{"formula": "Sn4Ge7Si", "sg": "P3m1, #156", "xc": "HSE06 hybrid DFT", "mean density of states in a window of roughly ±0.4 eV centred on EF [states/eV per atom]": 0.101}